DFT results

Formula, Space group, System, Functional, Result
orthorhombic LuNbO4, Pban, -, PBEsol+DMFT, largest lasting moment of a d shell in the paramagnet 0.026 μB; largest instantaneous moment of a d shell 1.371 μB
tetragonal ordered MgSe0.25Te0.75, I-42m, "+1.6% biaxial strain in the (001) plane, other dimensions held", DFT-PBEsol, theoretical smallest direct gap 2.050 eV